First-principles data

At the PET-MAD-S 1.6+D3(BJ) (machine-learned potential) level, HfPtS4 (P2/m) (-1% biaxial strain in the (100) plane) shows a strain-induced change in total energy of 1.694 meV atom⁻¹ and an avg. in-plane stress (+ = tension) of -1.334 GPa.